Computed values

[r²SCAN+D3(BJ)+SOC] KZnHgAlS4 (C2) (remark: doubtful: the cell and its end members may not have kept one structure): energy of mixing from KHg2AlS4 and KZn2AlS4 in the I222 structure = 7.181 meV/atom